Calculations on the gas-phase reaction Si(OMe)3(OSiH3) → Si(OMe)2(OSiH3) + OMe with a collision-limit estimate on ωB97M-V//PBE0-D3(BJ) (remark: not checked against measurements) yield a log10 of an upper bound on the high-pressure rate constant in s⁻¹ at 200 °C of -37.8, a log10 of an upper bound on the high-pressure rate constant in s⁻¹ at 300 °C of -27.8 and a log10 of an upper bound on the high-pressure rate constant in s⁻¹ at 400 °C of -20.7.

Calculations on the gas-phase reaction Pd(PMe3)4 → Pd(PMe3)3 + PMe3 with a collision-limit estimate on ωB97M-V//PBE0-D3(BJ) (remark: not checked against measurements; at the collision or kT/h limit) yield a log10 of an upper bound on the high-pressure rate constant in s⁻¹ at 300 °C of 13.1.